Relaxed structures from a DFT study of these cases:
- a 2-atom Fe cluster on bare wurtzite ZnO(10-10)
- a single Fe adatom on bare wurtzite ZnO(10-10)
- a 3-atom Fe cluster on bare wurtzite ZnO(10-10)
- a 4-atom Fe cluster on bare wurtzite ZnO(10-10)
- a 5-atom Fe cluster on bare wurtzite ZnO(10-10)
- a 6-atom Fe cluster on bare wurtzite ZnO(10-10)

They can include metastable forms and reference structures, such as a clean host or a free molecule. Learned potentials proposed many of the starting structures, and made any amorphous part.

A slab (Fe2O64Zn64, net moment 6 μB), relaxed in r2SCAN+rVV10 with the first 64 atoms held:
130
Lattice="12.9027 0 0 0 10.3924 0 0 0 27.8" pbc="T T F"
O 1.607 1.972 2
O 4.833 1.972 2
O 8.059 1.972 2
O 11.284 1.972 2
O 1.607 7.168 2
O 4.833 7.168 2
O 8.059 7.168 2
O 11.284 7.168 2
Zn 1.607 0.163 2.344
Zn 4.833 0.163 2.344
Zn 8.059 0.163 2.344
Zn 11.284 0.163 2.344
Zn 1.607 5.359 2.344
Zn 4.833 5.359 2.344
Zn 8.059 5.359 2.344
Zn 11.284 5.359 2.344
Zn 3.22 2.578 2.815
Zn 6.446 2.578 2.815
Zn 9.671 2.578 2.815
Zn 12.897 2.578 2.815
Zn 3.22 7.774 2.815
Zn 6.446 7.774 2.815
Zn 9.671 7.774 2.815
Zn 12.897 7.774 2.815
O 3.22 4.541 2.964
O 6.446 4.541 2.964
O 9.671 4.541 2.964
O 12.897 4.541 2.964
O 3.22 9.737 2.964
O 6.446 9.737 2.964
O 9.671 9.737 2.964
O 12.897 9.737 2.964
O 3.22 1.941 4.765
O 6.446 1.941 4.765
O 9.671 1.941 4.765
O 12.897 1.941 4.765
O 3.22 7.137 4.765
O 6.446 7.137 4.765
O 9.671 7.137 4.765
O 12.897 7.137 4.765
Zn 3.22 5.179 4.878
Zn 6.446 5.179 4.878
Zn 9.671 5.179 4.878
Zn 12.897 5.179 4.878
Zn 3.22 10.376 4.878
Zn 6.446 10.376 4.878
Zn 9.671 10.376 4.878
Zn 12.897 10.376 4.878
Zn 1.607 2.556 5.675
Zn 4.833 2.556 5.675
Zn 8.059 2.556 5.675
Zn 11.284 2.556 5.675
Zn 1.607 7.752 5.675
Zn 4.833 7.752 5.675
Zn 8.059 7.752 5.675
Zn 11.284 7.752 5.675
O 1.607 4.53 5.758
O 4.833 4.53 5.758
O 8.059 4.53 5.758
O 11.284 4.53 5.758
O 1.607 9.726 5.758
O 4.833 9.726 5.758
O 8.059 9.726 5.758
O 11.284 9.726 5.758
O 4.81 7.147 7.549
O 8.082 7.15 7.549
O 1.618 1.935 7.587
O 4.801 1.933 7.565
O 8.09 1.934 7.565
O 11.271 1.937 7.588
Zn 4.773 5.184 7.589
Zn 8.117 5.187 7.59
O 1.625 7.132 7.581
O 11.271 7.132 7.579
Zn 4.781 10.361 7.608
Zn 8.109 10.362 7.608
Zn 1.615 5.151 7.653
Zn 11.274 5.152 7.653
Zn 1.613 10.343 7.659
Zn 11.28 10.346 7.658
O 6.447 4.459 8.339
Zn 6.444 7.852 8.35
Zn 6.446 2.505 8.398
Zn 12.897 2.59 8.448
Zn 3.218 2.575 8.496
Zn 9.671 2.578 8.496
Zn 3.231 7.801 8.481
Zn 9.665 7.807 8.472
Zn 12.899 7.759 8.451
O 6.446 9.811 8.509
O 3.242 4.545 8.628
O 9.647 4.548 8.631
O 12.896 4.553 8.582
O 12.897 9.726 8.582
O 3.237 9.765 8.643
O 9.655 9.771 8.643
Zn 6.425 5.166 10.075
O 6.445 7.108 10.134
Zn 6.443 0.074 10.334
O 6.446 2.047 10.398
O 12.894 1.956 10.379
O 12.898 7.144 10.398
O 3.222 7.184 10.393
O 9.679 7.187 10.381
O 3.311 1.963 10.457
O 9.573 1.976 10.461
Zn 3.221 5.226 10.544
Zn 9.665 5.231 10.543
Zn 12.894 5.167 10.539
Zn 12.899 10.382 10.518
Zn 3.319 10.36 10.591
Zn 9.577 10.374 10.588
Zn 1.624 2.73 10.997
Zn 11.266 2.734 10.998
Zn 1.597 7.998 10.995
Zn 11.3 8.005 10.991
Zn 4.848 2.918 11.051
Zn 8.034 2.932 11.052
Zn 4.852 7.696 11.25
Zn 8.049 7.719 11.214
O 1.632 4.551 11.342
O 11.252 4.556 11.344
O 1.646 9.815 11.344
O 11.246 9.82 11.343
O 4.985 4.773 11.411
O 7.895 4.79 11.424
O 4.989 9.704 11.465
O 7.908 9.715 11.464
Fe 6.49 6.13 12.391
Fe 6.455 8.966 12.593

A slab (Fe2O64Zn64), relaxed in r2SCAN+rVV10 with the first 64 atoms held:
130
Lattice="12.9027 0 0 0 10.3924 0 0 0 27.8" pbc="T T F"
O 1.607 1.972 2
O 4.833 1.972 2
O 8.059 1.972 2
O 11.284 1.972 2
O 1.607 7.168 2
O 4.833 7.168 2
O 8.059 7.168 2
O 11.284 7.168 2
Zn 1.607 0.163 2.344
Zn 4.833 0.163 2.344
Zn 8.059 0.163 2.344
Zn 11.284 0.163 2.344
Zn 1.607 5.359 2.344
Zn 4.833 5.359 2.344
Zn 8.059 5.359 2.344
Zn 11.284 5.359 2.344
Zn 3.22 2.578 2.815
Zn 6.446 2.578 2.815
Zn 9.671 2.578 2.815
Zn 12.897 2.578 2.815
Zn 3.22 7.774 2.815
Zn 6.446 7.774 2.815
Zn 9.671 7.774 2.815
Zn 12.897 7.774 2.815
O 3.22 4.541 2.964
O 6.446 4.541 2.964
O 9.671 4.541 2.964
O 12.897 4.541 2.964
O 3.22 9.737 2.964
O 6.446 9.737 2.964
O 9.671 9.737 2.964
O 12.897 9.737 2.964
O 3.22 1.941 4.765
O 6.446 1.941 4.765
O 9.671 1.941 4.765
O 12.897 1.941 4.765
O 3.22 7.137 4.765
O 6.446 7.137 4.765
O 9.671 7.137 4.765
O 12.897 7.137 4.765
Zn 3.22 5.179 4.878
Zn 6.446 5.179 4.878
Zn 9.671 5.179 4.878
Zn 12.897 5.179 4.878
Zn 3.22 10.376 4.878
Zn 6.446 10.376 4.878
Zn 9.671 10.376 4.878
Zn 12.897 10.376 4.878
Zn 1.607 2.556 5.675
Zn 4.833 2.556 5.675
Zn 8.059 2.556 5.675
Zn 11.284 2.556 5.675
Zn 1.607 7.752 5.675
Zn 4.833 7.752 5.675
Zn 8.059 7.752 5.675
Zn 11.284 7.752 5.675
O 1.607 4.53 5.758
O 4.833 4.53 5.758
O 8.059 4.53 5.758
O 11.284 4.53 5.758
O 1.607 9.726 5.758
O 4.833 9.726 5.758
O 8.059 9.726 5.758
O 11.284 9.726 5.758
O 11.284 7.121 7.531
O 1.632 1.943 7.56
O 4.833 1.913 7.574
O 8.034 1.943 7.56
O 11.284 1.932 7.554
Zn 1.612 5.149 7.644
Zn 8.053 5.149 7.644
Zn 4.833 5.173 7.64
Zn 11.284 5.155 7.639
O 1.631 7.122 7.556
O 8.034 7.122 7.556
O 4.833 7.158 7.602
Zn 1.657 10.366 7.626
Zn 8.009 10.366 7.626
Zn 11.284 10.351 7.604
Zn 4.833 10.325 7.68
Zn 0.003 2.59 8.413
Zn 9.663 2.59 8.413
Zn 9.669 7.753 8.419
Zn 12.899 7.753 8.419
Zn 3.232 2.578 8.472
Zn 6.434 2.578 8.472
O 9.671 4.537 8.546
O 12.897 4.537 8.546
Zn 3.199 7.776 8.497
Zn 6.467 7.776 8.497
O 0.03 9.721 8.455
O 9.636 9.721 8.455
O 3.228 4.541 8.565
O 6.437 4.541 8.565
O 3.21 9.741 8.64
O 6.455 9.741 8.641
O 0.007 1.893 10.309
O 9.658 1.892 10.309
O 9.748 7.154 10.293
O 12.82 7.154 10.293
Zn 9.993 10.338 10.301
Zn 12.574 10.339 10.3
O 3.199 1.909 10.401
O 6.466 1.909 10.401
O 3.164 7.192 10.441
O 6.502 7.193 10.441
Zn 3.209 5.197 10.504
Zn 6.457 5.197 10.504
Zn 9.72 5.209 10.497
Zn 12.849 5.208 10.496
Zn 3.152 10.338 10.585
Zn 6.513 10.339 10.585
Zn 11.284 2.709 10.926
Zn 4.833 2.742 10.974
Zn 1.576 2.775 10.955
Zn 8.09 2.775 10.955
Zn 4.833 7.944 11.013
Zn 11.285 8.197 11.015
Zn 1.497 7.812 11.19
Zn 8.168 7.811 11.191
O 11.284 4.497 11.313
O 1.581 4.586 11.287
O 4.833 4.564 11.281
O 8.084 4.586 11.287
O 4.833 9.77 11.346
O 1.392 9.792 11.428
O 8.273 9.792 11.428
Fe 0.019 9.337 12.634
Fe 9.646 9.337 12.635
O 11.284 8.964 13.263

A slab (Fe2O64Zn64, net moment 6.2 μB), relaxed in PBEsol with the first 64 atoms held:
130
Lattice="12.9027 0 0 0 10.3924 0 0 0 27.8" pbc="T T F"
O 1.607 1.972 2
O 4.833 1.972 2
O 8.059 1.972 2
O 11.284 1.972 2
O 1.607 7.168 2
O 4.833 7.168 2
O 8.059 7.168 2
O 11.284 7.168 2
Zn 1.607 0.163 2.344
Zn 4.833 0.163 2.344
Zn 8.059 0.163 2.344
Zn 11.284 0.163 2.344
Zn 1.607 5.359 2.344
Zn 4.833 5.359 2.344
Zn 8.059 5.359 2.344
Zn 11.284 5.359 2.344
Zn 3.22 2.578 2.815
Zn 6.446 2.578 2.815
Zn 9.671 2.578 2.815
Zn 12.897 2.578 2.815
Zn 3.22 7.774 2.815
Zn 6.446 7.774 2.815
Zn 9.671 7.774 2.815
Zn 12.897 7.774 2.815
O 3.22 4.541 2.964
O 6.446 4.541 2.964
O 9.671 4.541 2.964
O 12.897 4.541 2.964
O 3.22 9.737 2.964
O 6.446 9.737 2.964
O 9.671 9.737 2.964
O 12.897 9.737 2.964
O 3.22 1.941 4.765
O 6.446 1.941 4.765
O 9.671 1.941 4.765
O 12.897 1.941 4.765
O 3.22 7.137 4.765
O 6.446 7.137 4.765
O 9.671 7.137 4.765
O 12.897 7.137 4.765
Zn 3.22 5.179 4.878
Zn 6.446 5.179 4.878
Zn 9.671 5.179 4.878
Zn 12.897 5.179 4.878
Zn 3.22 10.376 4.878
Zn 6.446 10.376 4.878
Zn 9.671 10.376 4.878
Zn 12.897 10.376 4.878
Zn 1.607 2.556 5.675
Zn 4.833 2.556 5.675
Zn 8.059 2.556 5.675
Zn 11.284 2.556 5.675
Zn 1.607 7.752 5.675
Zn 4.833 7.752 5.675
Zn 8.059 7.752 5.675
Zn 11.284 7.752 5.675
O 1.607 4.53 5.758
O 4.833 4.53 5.758
O 8.059 4.53 5.758
O 11.284 4.53 5.758
O 1.607 9.726 5.758
O 4.833 9.726 5.758
O 8.059 9.726 5.758
O 11.284 9.726 5.758
O 1.618 1.937 7.59
O 4.809 1.93 7.571
O 8.083 1.929 7.571
O 11.275 1.935 7.589
Zn 4.776 5.189 7.596
Zn 8.116 5.188 7.596
O 1.615 7.132 7.573
O 11.273 7.132 7.574
O 4.827 7.157 7.573
O 8.063 7.155 7.573
Zn 4.797 10.355 7.614
Zn 8.095 10.354 7.615
Zn 1.613 5.151 7.652
Zn 11.28 5.151 7.651
Zn 1.609 10.348 7.657
Zn 11.281 10.347 7.658
Zn 6.446 2.529 8.406
O 6.445 4.486 8.367
Zn 12.896 7.764 8.445
Zn 3.222 2.583 8.491
Zn 9.671 2.581 8.49
Zn 12.897 2.594 8.451
Zn 3.22 7.812 8.453
Zn 6.445 7.815 8.451
Zn 9.669 7.809 8.458
O 6.446 9.781 8.536
O 9.658 4.548 8.618
O 3.236 4.55 8.62
O 12.898 4.555 8.589
O 12.897 9.732 8.598
O 3.237 9.774 8.646
O 9.654 9.772 8.646
Zn 6.452 5.123 10.145
Zn 6.447 0.093 10.344
O 6.442 7.089 10.287
O 12.898 1.962 10.389
O 6.445 2.054 10.405
O 12.895 7.136 10.39
O 3.147 7.181 10.358
O 9.736 7.179 10.364
Zn 12.896 0.006 10.534
O 3.306 1.979 10.462
O 9.589 1.97 10.459
Zn 3.223 5.221 10.546
Zn 9.673 5.217 10.545
Zn 12.899 5.165 10.549
Zn 3.298 0.002 10.582
Zn 9.59 10.386 10.584
Zn 1.623 2.762 10.988
Zn 11.269 2.759 10.987
Zn 4.848 2.943 11.043
Zn 8.048 2.933 11.039
Zn 1.554 8.042 10.978
Zn 11.332 8.038 10.98
Zn 4.666 7.821 11.252
Zn 8.214 7.805 11.268
O 1.632 4.571 11.37
O 11.264 4.569 11.369
O 4.958 4.789 11.402
O 7.94 4.777 11.395
O 1.645 9.84 11.379
O 11.246 9.837 11.38
O 7.9 9.748 11.478
O 4.987 9.756 11.477
Fe 6.427 6.551 12.283
Fe 6.44 8.874 12.566

A slab (Fe2O64Zn64, net moment 6.3 μB), relaxed in rev-vdW-DF2 with the first 64 atoms held:
130
Lattice="12.9027 0 0 0 10.3924 0 0 0 27.8" pbc="T T F"
O 1.607 1.972 2
O 4.833 1.972 2
O 8.059 1.972 2
O 11.284 1.972 2
O 1.607 7.168 2
O 4.833 7.168 2
O 8.059 7.168 2
O 11.284 7.168 2
Zn 1.607 0.163 2.344
Zn 4.833 0.163 2.344
Zn 8.059 0.163 2.344
Zn 11.284 0.163 2.344
Zn 1.607 5.359 2.344
Zn 4.833 5.359 2.344
Zn 8.059 5.359 2.344
Zn 11.284 5.359 2.344
Zn 3.22 2.578 2.815
Zn 6.446 2.578 2.815
Zn 9.671 2.578 2.815
Zn 12.897 2.578 2.815
Zn 3.22 7.774 2.815
Zn 6.446 7.774 2.815
Zn 9.671 7.774 2.815
Zn 12.897 7.774 2.815
O 3.22 4.541 2.964
O 6.446 4.541 2.964
O 9.671 4.541 2.964
O 12.897 4.541 2.964
O 3.22 9.737 2.964
O 6.446 9.737 2.964
O 9.671 9.737 2.964
O 12.897 9.737 2.964
O 3.22 1.941 4.765
O 6.446 1.941 4.765
O 9.671 1.941 4.765
O 12.897 1.941 4.765
O 3.22 7.137 4.765
O 6.446 7.137 4.765
O 9.671 7.137 4.765
O 12.897 7.137 4.765
Zn 3.22 5.179 4.878
Zn 6.446 5.179 4.878
Zn 9.671 5.179 4.878
Zn 12.897 5.179 4.878
Zn 3.22 10.376 4.878
Zn 6.446 10.376 4.878
Zn 9.671 10.376 4.878
Zn 12.897 10.376 4.878
Zn 1.607 2.556 5.675
Zn 4.833 2.556 5.675
Zn 8.059 2.556 5.675
Zn 11.284 2.556 5.675
Zn 1.607 7.752 5.675
Zn 4.833 7.752 5.675
Zn 8.059 7.752 5.675
Zn 11.284 7.752 5.675
O 1.607 4.53 5.758
O 4.833 4.53 5.758
O 8.059 4.53 5.758
O 11.284 4.53 5.758
O 1.607 9.726 5.758
O 4.833 9.726 5.758
O 8.059 9.726 5.758
O 11.284 9.726 5.758
O 1.619 1.936 7.614
O 4.803 1.93 7.589
O 8.089 1.931 7.589
O 11.271 1.937 7.615
Zn 4.775 5.164 7.623
Zn 8.116 5.165 7.623
O 1.617 7.131 7.601
O 4.805 7.141 7.568
O 8.087 7.142 7.569
O 11.276 7.13 7.6
Zn 4.786 10.346 7.642
Zn 8.106 10.347 7.642
Zn 1.612 5.14 7.684
Zn 11.278 5.14 7.684
Zn 1.614 10.335 7.691
Zn 11.278 10.336 7.691
O 6.446 4.449 8.413
Zn 6.445 7.826 8.405
Zn 6.446 2.477 8.48
Zn 12.897 2.572 8.519
Zn 12.898 7.746 8.521
Zn 3.224 7.789 8.533
Zn 9.669 7.791 8.529
Zn 3.224 2.553 8.568
Zn 9.667 2.555 8.569
O 12.897 9.727 8.65
O 6.446 9.799 8.582
O 3.238 4.538 8.689
O 9.652 4.54 8.69
O 12.897 4.549 8.654
O 3.238 9.765 8.711
O 9.654 9.767 8.711
Zn 6.441 5.133 10.178
O 6.446 7.086 10.205
O 9.696 7.16 10.448
Zn 6.445 0.011 10.45
O 12.896 1.942 10.469
O 6.446 2.007 10.492
O 12.897 7.129 10.485
O 3.199 7.158 10.453
O 3.318 1.952 10.554
O 9.57 1.957 10.556
Zn 12.896 5.143 10.637
Zn 3.217 5.19 10.627
Zn 9.673 5.193 10.628
Zn 12.897 10.359 10.61
Zn 3.323 10.339 10.695
Zn 9.57 10.345 10.695
Zn 1.627 2.705 11.148
Zn 11.264 2.707 11.149
Zn 1.594 7.978 11.141
Zn 11.299 7.981 11.14
Zn 4.866 2.893 11.213
Zn 8.021 2.898 11.216
Zn 4.828 7.656 11.332
Zn 8.065 7.667 11.316
O 1.633 4.54 11.489
O 11.256 4.543 11.49
O 1.645 9.806 11.486
O 11.246 9.808 11.486
O 4.991 4.777 11.551
O 7.897 4.784 11.557
O 4.988 9.662 11.605
O 7.905 9.666 11.605
Fe 6.461 6.162 12.531
Fe 6.448 8.829 12.719

A slab (Fe3O64Zn64, net moment 10 μB), relaxed in r2SCAN+rVV10 with the first 64 atoms held:
131
Lattice="12.9027 0 0 0 10.3924 0 0 0 27.8" pbc="T T F"
O 1.607 1.972 2
O 4.833 1.972 2
O 8.059 1.972 2
O 11.284 1.972 2
O 1.607 7.168 2
O 4.833 7.168 2
O 8.059 7.168 2
O 11.284 7.168 2
Zn 1.607 0.163 2.344
Zn 4.833 0.163 2.344
Zn 8.059 0.163 2.344
Zn 11.284 0.163 2.344
Zn 1.607 5.359 2.344
Zn 4.833 5.359 2.344
Zn 8.059 5.359 2.344
Zn 11.284 5.359 2.344
Zn 3.22 2.578 2.815
Zn 6.446 2.578 2.815
Zn 9.671 2.578 2.815
Zn 12.897 2.578 2.815
Zn 3.22 7.774 2.815
Zn 6.446 7.774 2.815
Zn 9.671 7.774 2.815
Zn 12.897 7.774 2.815
O 3.22 4.541 2.964
O 6.446 4.541 2.964
O 9.671 4.541 2.964
O 12.897 4.541 2.964
O 3.22 9.737 2.964
O 6.446 9.737 2.964
O 9.671 9.737 2.964
O 12.897 9.737 2.964
O 3.22 1.941 4.765
O 6.446 1.941 4.765
O 9.671 1.941 4.765
O 12.897 1.941 4.765
O 3.22 7.137 4.765
O 6.446 7.137 4.765
O 9.671 7.137 4.765
O 12.897 7.137 4.765
Zn 3.22 5.179 4.878
Zn 6.446 5.179 4.878
Zn 9.671 5.179 4.878
Zn 12.897 5.179 4.878
Zn 3.22 10.376 4.878
Zn 6.446 10.376 4.878
Zn 9.671 10.376 4.878
Zn 12.897 10.376 4.878
Zn 1.607 2.556 5.675
Zn 4.833 2.556 5.675
Zn 8.059 2.556 5.675
Zn 11.284 2.556 5.675
Zn 1.607 7.752 5.675
Zn 4.833 7.752 5.675
Zn 8.059 7.752 5.675
Zn 11.284 7.752 5.675
O 1.607 4.53 5.758
O 4.833 4.53 5.758
O 8.059 4.53 5.758
O 11.284 4.53 5.758
O 1.607 9.726 5.758
O 4.833 9.726 5.758
O 8.059 9.726 5.758
O 11.284 9.726 5.758
O 1.6 1.932 7.56
O 4.817 1.94 7.558
O 8.074 1.94 7.559
O 11.291 1.933 7.56
Zn 1.609 5.168 7.643
Zn 4.829 5.174 7.622
Zn 8.062 5.175 7.622
Zn 11.28 5.168 7.644
O 1.629 7.137 7.578
O 4.844 7.131 7.551
O 8.05 7.131 7.55
O 11.261 7.136 7.577
Zn 1.6 10.34 7.642
Zn 11.293 10.34 7.642
Zn 4.812 10.35 7.63
Zn 8.081 10.35 7.631
Zn 6.446 2.522 8.428
Zn 3.207 2.567 8.443
Zn 9.685 2.57 8.443
Zn 12.897 2.59 8.441
O 6.446 4.492 8.535
Zn 3.265 7.781 8.496
Zn 6.448 7.83 8.475
Zn 9.626 7.781 8.501
Zn 12.896 7.757 8.454
O 3.213 9.742 8.549
O 9.681 9.742 8.547
O 6.445 9.787 8.504
O 3.235 4.532 8.573
O 9.655 4.535 8.577
O 12.896 4.55 8.573
O 12.898 9.721 8.555
Zn 6.443 5.275 10.317
O 6.453 7.189 10.29
O 3.216 1.919 10.363
O 6.444 1.899 10.357
O 9.677 1.924 10.361
O 12.898 1.936 10.351
O 12.896 7.135 10.384
O 3.254 7.152 10.387
O 9.636 7.156 10.391
Zn 3.17 5.215 10.459
Zn 9.714 5.218 10.466
Zn 12.894 5.173 10.537
Zn 6.446 10.239 10.468
Zn 3.248 10.303 10.506
Zn 9.65 10.308 10.501
Zn 12.9 10.353 10.496
Zn 1.604 2.732 10.982
Zn 4.834 2.67 10.96
Zn 8.056 2.663 10.962
Zn 11.29 2.734 10.982
Zn 1.627 7.95 10.989
Zn 11.263 7.953 10.993
O 1.622 4.544 11.345
O 4.85 4.525 11.345
O 8.035 4.518 11.35
O 11.265 4.545 11.346
O 4.843 9.691 11.306
O 8.054 9.707 11.299
O 1.609 9.768 11.324
O 11.288 9.771 11.323
Zn 4.853 7.791 11.451
Zn 8.058 7.808 11.485
Fe 7.587 5.644 12.848
Fe 5.245 5.641 12.87
Fe 6.458 7.537 13.44

A slab (Fe3O64Zn64, net moment 10 μB), relaxed in r2SCAN+rVV10 with the first 64 atoms held:
131
Lattice="12.9027 0 0 0 10.3924 0 0 0 27.8" pbc="T T F"
O 1.607 1.972 2
O 4.833 1.972 2
O 8.059 1.972 2
O 11.284 1.972 2
O 1.607 7.168 2
O 4.833 7.168 2
O 8.059 7.168 2
O 11.284 7.168 2
Zn 1.607 0.163 2.344
Zn 4.833 0.163 2.344
Zn 8.059 0.163 2.344
Zn 11.284 0.163 2.344
Zn 1.607 5.359 2.344
Zn 4.833 5.359 2.344
Zn 8.059 5.359 2.344
Zn 11.284 5.359 2.344
Zn 3.22 2.578 2.815
Zn 6.446 2.578 2.815
Zn 9.671 2.578 2.815
Zn 12.897 2.578 2.815
Zn 3.22 7.774 2.815
Zn 6.446 7.774 2.815
Zn 9.671 7.774 2.815
Zn 12.897 7.774 2.815
O 3.22 4.541 2.964
O 6.446 4.541 2.964
O 9.671 4.541 2.964
O 12.897 4.541 2.964
O 3.22 9.737 2.964
O 6.446 9.737 2.964
O 9.671 9.737 2.964
O 12.897 9.737 2.964
O 3.22 1.941 4.765
O 6.446 1.941 4.765
O 9.671 1.941 4.765
O 12.897 1.941 4.765
O 3.22 7.137 4.765
O 6.446 7.137 4.765
O 9.671 7.137 4.765
O 12.897 7.137 4.765
Zn 3.22 5.179 4.878
Zn 6.446 5.179 4.878
Zn 9.671 5.179 4.878
Zn 12.897 5.179 4.878
Zn 3.22 10.376 4.878
Zn 6.446 10.376 4.878
Zn 9.671 10.376 4.878
Zn 12.897 10.376 4.878
Zn 1.607 2.556 5.675
Zn 4.833 2.556 5.675
Zn 8.059 2.556 5.675
Zn 11.284 2.556 5.675
Zn 1.607 7.752 5.675
Zn 4.833 7.752 5.675
Zn 8.059 7.752 5.675
Zn 11.284 7.752 5.675
O 1.607 4.53 5.758
O 4.833 4.53 5.758
O 8.059 4.53 5.758
O 11.284 4.53 5.758
O 1.607 9.726 5.758
O 4.833 9.726 5.758
O 8.059 9.726 5.758
O 11.284 9.726 5.758
O 4.824 7.128 7.543
O 8.066 7.129 7.544
O 1.609 1.929 7.565
O 4.824 1.935 7.559
O 8.069 1.935 7.559
O 11.282 1.929 7.565
Zn 1.609 5.172 7.64
Zn 4.835 5.161 7.64
Zn 8.055 5.162 7.64
Zn 11.282 5.173 7.64
O 1.626 7.149 7.586
O 11.265 7.149 7.586
Zn 1.598 10.343 7.638
Zn 11.295 10.344 7.637
Zn 4.814 10.358 7.618
Zn 8.078 10.358 7.618
Zn 3.219 2.596 8.445
Zn 6.447 2.582 8.427
Zn 9.673 2.597 8.446
Zn 12.897 2.58 8.443
Zn 6.444 7.766 8.437
O 6.446 4.527 8.542
O 12.897 4.541 8.548
Zn 3.263 7.754 8.514
Zn 9.628 7.755 8.514
Zn 12.897 7.777 8.453
O 3.219 9.726 8.546
O 6.446 9.74 8.497
O 9.674 9.727 8.545
O 3.218 4.55 8.559
O 9.672 4.551 8.559
O 12.897 9.741 8.578
O 6.448 1.885 10.323
O 6.441 7.155 10.264
O 3.224 1.924 10.359
O 9.668 1.928 10.361
O 12.897 1.933 10.365
O 3.29 7.163 10.432
O 9.598 7.163 10.432
O 12.896 7.15 10.377
Zn 6.447 10.315 10.357
Zn 3.149 10.353 10.432
Zn 9.748 10.359 10.428
Zn 3.236 5.185 10.508
Zn 6.444 5.203 10.479
Zn 9.653 5.186 10.507
Zn 12.897 5.18 10.492
Zn 12.898 10.354 10.535
Zn 4.856 2.725 10.985
Zn 8.036 2.728 10.992
Zn 1.613 2.767 10.962
Zn 11.28 2.77 10.963
Zn 1.635 7.918 11.004
Zn 11.255 7.919 11.001
O 4.846 4.537 11.307
O 8.043 4.541 11.31
O 1.611 4.576 11.308
O 11.279 4.579 11.308
O 4.797 9.738 11.258
O 8.101 9.737 11.252
Zn 4.916 7.649 11.426
Zn 7.966 7.661 11.411
O 1.609 9.739 11.36
O 11.284 9.739 11.359
Fe 5.345 9.713 13.031
Fe 7.573 9.721 13.033
Fe 6.441 7.668 13.45

A slab (Fe3O64Zn64, net moment 10 μB), relaxed in r2SCAN+rVV10 with the first 64 atoms held:
131
Lattice="12.9027 0 0 0 10.3924 0 0 0 27.8" pbc="T T F"
O 1.607 1.972 2
O 4.833 1.972 2
O 8.059 1.972 2
O 11.284 1.972 2
O 1.607 7.168 2
O 4.833 7.168 2
O 8.059 7.168 2
O 11.284 7.168 2
Zn 1.607 0.163 2.344
Zn 4.833 0.163 2.344
Zn 8.059 0.163 2.344
Zn 11.284 0.163 2.344
Zn 1.607 5.359 2.344
Zn 4.833 5.359 2.344
Zn 8.059 5.359 2.344
Zn 11.284 5.359 2.344
Zn 3.22 2.578 2.815
Zn 6.446 2.578 2.815
Zn 9.671 2.578 2.815
Zn 12.897 2.578 2.815
Zn 3.22 7.774 2.815
Zn 6.446 7.774 2.815
Zn 9.671 7.774 2.815
Zn 12.897 7.774 2.815
O 3.22 4.541 2.964
O 6.446 4.541 2.964
O 9.671 4.541 2.964
O 12.897 4.541 2.964
O 3.22 9.737 2.964
O 6.446 9.737 2.964
O 9.671 9.737 2.964
O 12.897 9.737 2.964
O 3.22 1.941 4.765
O 6.446 1.941 4.765
O 9.671 1.941 4.765
O 12.897 1.941 4.765
O 3.22 7.137 4.765
O 6.446 7.137 4.765
O 9.671 7.137 4.765
O 12.897 7.137 4.765
Zn 3.22 5.179 4.878
Zn 6.446 5.179 4.878
Zn 9.671 5.179 4.878
Zn 12.897 5.179 4.878
Zn 3.22 10.376 4.878
Zn 6.446 10.376 4.878
Zn 9.671 10.376 4.878
Zn 12.897 10.376 4.878
Zn 1.607 2.556 5.675
Zn 4.833 2.556 5.675
Zn 8.059 2.556 5.675
Zn 11.284 2.556 5.675
Zn 1.607 7.752 5.675
Zn 4.833 7.752 5.675
Zn 8.059 7.752 5.675
Zn 11.284 7.752 5.675
O 1.607 4.53 5.758
O 4.833 4.53 5.758
O 8.059 4.53 5.758
O 11.284 4.53 5.758
O 1.607 9.726 5.758
O 4.833 9.726 5.758
O 8.059 9.726 5.758
O 11.284 9.726 5.758
O 8.049 7.13 7.549
O 1.601 1.932 7.56
O 4.818 1.94 7.558
O 8.074 1.94 7.558
O 11.291 1.932 7.559
Zn 1.609 5.167 7.643
Zn 4.829 5.174 7.622
Zn 8.061 5.173 7.623
Zn 11.28 5.168 7.644
O 1.629 7.136 7.576
O 4.844 7.13 7.55
O 11.262 7.136 7.576
Zn 1.6 10.34 7.642
Zn 11.293 10.34 7.641
Zn 4.812 10.351 7.629
Zn 8.08 10.351 7.631
Zn 6.446 2.522 8.428
Zn 3.207 2.567 8.442
Zn 9.685 2.57 8.442
Zn 12.897 2.591 8.44
O 6.444 4.493 8.536
Zn 3.265 7.781 8.493
Zn 6.448 7.829 8.473
Zn 9.626 7.781 8.497
Zn 12.896 7.757 8.453
O 3.213 9.742 8.548
O 9.681 9.742 8.545
O 6.445 9.787 8.502
O 3.235 4.532 8.572
O 9.655 4.534 8.575
O 12.897 4.55 8.573
O 12.898 9.72 8.554
O 12.898 1.934 10.349
Zn 6.442 5.278 10.318
O 6.452 7.192 10.29
O 3.218 1.918 10.361
O 6.444 1.895 10.356
O 9.679 1.922 10.36
O 12.898 7.133 10.383
O 3.252 7.151 10.382
O 9.639 7.153 10.386
Zn 3.169 5.214 10.458
Zn 9.713 5.215 10.465
Zn 12.897 5.172 10.535
Zn 6.447 10.234 10.467
Zn 3.25 10.304 10.503
Zn 9.652 10.308 10.498
Zn 12.899 10.353 10.495
Zn 1.605 2.731 10.979
Zn 4.836 2.669 10.959
Zn 8.056 2.661 10.957
Zn 11.291 2.736 10.979
Zn 1.627 7.954 10.986
Zn 11.265 7.951 10.99
O 1.623 4.542 11.345
O 4.85 4.523 11.344
O 8.033 4.517 11.344
O 11.267 4.546 11.343
O 4.842 9.691 11.304
O 8.056 9.705 11.295
O 1.609 9.77 11.321
O 11.288 9.768 11.321
Zn 4.846 7.79 11.45
Zn 8.067 7.805 11.48
Fe 7.581 5.638 12.848
Fe 5.235 5.642 12.87
Fe 6.457 7.539 13.422
